Calculated properties

Crystal & Space group & Functional & Elastic Debye temperature [K] \\
\hline
Al$_{4}$PAs$_{3}$ & #25 & PET-MAD-S 1.6 (machine-learned potential) & 412.5 \\
In$_{5}$AlN$_{4}$P$_{2}$ & #8 & PET-OMat-S (machine-learned potential) & 355.5 \\
Ru$_{3}$Sb & #59 & DFT (PBEsol) & 347.6 \\
Hf$_{3}$TiSe$_{8}$ & #25 & DFT (PBE) & 130.5 \\